HSE06@PBE gives HfSiC2 (space group P6_3mc) a calculated energy gap of 1.75 eV.
PBE gives Ca2ScVO6 (space group I4/m) (+2% biaxial strain in the (001) plane) a calculated energy gap of 1.50 eV.